First-principles data

Formula & Space group & Case & Functional & Energy relative to the unstrained cell [meV/atom] & Mean in-plane stress, positive in tension [GPa] \\
\hline
hexagonal ordered Mg$_{0.5}$Zn$_{0.5}$Se & P6$_{3}$mc & +2.4% biaxial strain in the (0001) plane & PET-OMat-S+D3(BJ) (machine-learned potential) & 8.280 & 2.183 \\